{"compound": "ordered PdTe1.25S0.75", "space_group": "P3m1", "method": "rVV10", "average DOS within approximately ±0.4 eV of the Fermi level [states/eV per atom]": 0.491}
{"compound": "AuIn8", "space_group": "I4/mmm", "system": "(100)-oriented surface, slab thickness = 19.6 Å", "method": "r2SCAN meta-GGA", "remark": "doubtful: the cells may differ in a second way, such as a distortion that only some of them made, so their differences needn't come from the stated change", "specific surface energy [J/m^2]": 0.4}
{"compound": "Zr2Pd9Ge", "space_group": "P4/mmm", "system": "neutral Zr-on-Pd antisite (site 4 of 4), 24-atom cell, from the pure elements", "method": "r2SCAN+SOC", "remark": "doubtful: it includes the strain energy of another functional's geometry", "E_form [eV]": 0.3}
{"compound": "In3PAs2", "space_group": "Cm", "system": "V_In× (site 5 of 6), supercell size: 36 atoms", "method": "r2SCAN meta-GGA", "remark": "doubtful: the moment doesn't fit the electron count, so bands are partly filled on this k-mesh", "M_tot per cell [μ_B]": 1.498, "max. atomic spin moment ms [μ_B]": 0.270}
{"compound": "ScSbS", "space_group": "P4/nmm", "method": "LAK", "remark": "doubtful", "average DOS within approximately ±0.4 eV of the Fermi level [states/eV per atom]": 0.052}
{"compound": "BaSiF6", "space_group": "Fm-3m", "system": "(110) surface, 12.1 Å film", "method": "rev-vdW-DF2", "ionization potential [eV]": 7.5}
{"compound": "calcium titanium oxide", "space_group": "R-3", "system": "Ca_Ti×, supercell size: 40 atoms", "method": "HSE12s", "computed highest occupied to lowest unoccupied eigenvalue gap [eV]": 2.795, "M_tot per cell [μ_B]": 2, "max. atomic spin moment ms [μ_B]": 0.577}
{"compound": "MgCdZnTe3", "space_group": "Imm2", "system": "(100) surface, 8.9 Å film", "method": "HSEsol+SOC", "computed minimum direct energy gap [eV]": 2.349}
{"compound": "LiUO3", "space_group": "R3c", "system": "Na_Li, 1 of 8 replaced", "method": "DFT (PBEsol)", "ΔE_sub [eV]": 0.7}
{"compound": "HfCu2", "space_group": "P6/mmm", "system": "(10-11)-oriented surface, slab thickness = 15.6 Å", "method": "DFT (PBEsol)", "E_vac − EF [eV]": 4.2}
{"compound": "La3IrPd2Sn3", "space_group": "P-62m", "method": "DFT (PBEsol)", "remark": "without LO-TO splitting", "highest-frequency Γ mode without LO–TO splitting [cm-1]": 173}
{"compound": "LaRh2Zn3", "space_group": "P6/mmm", "system": "Rh_Zn×, supercell size: 36 atoms", "method": "HSEsol", "average DOS within approximately ±0.4 eV of the Fermi level [states/eV per atom]": 0.377}
{"compound": "V2CrMn", "space_group": "P4/mmm", "method": "DFT-LDA", "average DOS within approximately ±0.4 eV of the Fermi level [states/eV per atom]": 0.655}
{"compound": "ordered In0.75Ga0.25Bi", "space_group": "P-43m", "method": "HSE06 hybrid DFT", "average DOS within approximately ±0.4 eV of the Fermi level [states/eV per atom]": 0.372}
{"compound": "Pb10Mg2Te5Se6S", "space_group": "I4mm", "method": "PET-OMat-S (machine-learned potential)", "highest Γ-point phonon frequency of the simulation cell [cm-1]": 279.3}
{"compound": "SrAsH", "space_group": "P21/m", "system": "(110)-oriented surface, slab thickness = 6.3 Å", "method": "DFT (PBEsol)", "ionization potential [eV]": 3.7}
{"compound": "GeSi3C3Sn", "space_group": "C2", "system": "N substituting for C (site 4 of 4), 1 in 12", "method": "r2SCAN meta-GGA", "remark": "doubtful: a label or description may not fit the structure that was computed", "mean dopant-site bond length (CN = 4) [Å]": 2.131}
{"compound": "CrS2", "space_group": "Pa-3", "system": "Cl substituting for S, 12.5% Cl", "method": "r2SCAN meta-GGA", "average DOS within approximately ±0.4 eV of the Fermi level [states/eV per atom]": 0.182, "M_tot per cell [μ_B]": 9.043, "max. atomic spin moment ms [μ_B]": 2.924}
{"compound": "HfZr2NbN4", "space_group": "R3m", "method": "HSE03", "average DOS within approximately ±0.2 eV of the Fermi level [states/eV per atom]": 0.293}
{"compound": "MgCd7SSe7", "space_group": "P3m1", "system": "S_Se× (site 6 of 7), supercell size: 48 atoms", "method": "MN15", "computed maximum gap around the Fermi energy [eV]": 2.789, "computed highest occupied to lowest unoccupied eigenvalue gap [eV]": 2.789}
{"compound": "Pd8Sn", "space_group": "I4/mmm", "system": "(110)-oriented surface, slab thickness = 5.9 Å", "method": "r2SCAN meta-GGA", "average DOS within approximately ±0.2 eV of the Fermi level [states/eV per atom]": 1.131}
{"compound": "Mo3RuCo2Si3", "space_group": "P3m1", "method": "r2SCAN meta-GGA", "average DOS within approximately ±0.4 eV of the Fermi level [states/eV per atom]": 0.522}
{"compound": "Mg2Pt9Ni", "space_group": "P4/mmm", "system": "Li substituting for Mg, 1 in 8", "method": "DFT (PBEsol)", "average DOS within approximately ±0.4 eV of the Fermi level [states/eV per atom]": 0.953, "spin polarization around the Fermi energy [%]": -0.56, "max. atomic spin moment ms [μ_B]": 0.372}
{"compound": "Sr2RuCoSi2", "space_group": "P-4m2", "method": "r2SCAN+rVV10", "computed energy gap [eV]": 0.0}
{"compound": "MgCoAs", "space_group": "Pnma", "system": "(010)-oriented surface, slab thickness = 3.9 Å", "method": "DFT (PBEsol)", "E_vac − EF [eV]": 3.9}
{"compound": "In5NP3As", "space_group": "Cm", "system": "(010) surface, 4.0 Å film", "method": "HISS", "computed energy gap [eV]": 2.8}
{"compound": "HfTiCu", "space_group": "I4mm", "system": "(110)-oriented surface, slab thickness = 8.6 Å", "method": "AM05", "average DOS within approximately ±0.2 eV of the Fermi level [states/eV per atom]": 1.358}
{"compound": "strontium gallium sulfide", "space_group": "I422", "method": "PET-MAD-S 1.6 (machine-learned potential)", "volume per atom [Å3/atom]": 24}
{"compound": "Zr2Ni4GaSb", "space_group": "P-3m1", "system": "(10-10)-oriented surface, slab thickness = 3.6 Å", "method": "HSE03+SOC", "E_vac − EF [eV]": 3.5}
{"compound": "Sc3Co2In4", "space_group": "P-6", "system": "Fe substituting for Co (6-fold site), 1 in 6", "method": "DFT (PBEsol)", "average DOS within approximately ±0.4 eV of the Fermi level [states/eV per atom]": 0.641, "spin polarization around the Fermi energy [%]": -16.72, "M_tot per cell [μ_B]": 2.106, "max. atomic spin moment ms [μ_B]": 1.936}
{"compound": "Hf2ZrSn2S10", "space_group": "Cm", "system": "two-dimensional crystal, thickness 1 layer", "method": "HSE06+D3(BJ)", "electron affinity (EA) [eV]": 5.6}
{"compound": "Z-phase NbCrN", "system": "vanadium dopant on a niobium site, 25% V-doped", "method": "r2SCAN meta-GGA", "average DOS within approximately ±0.4 eV of the Fermi level [states/eV per atom]": 0.423}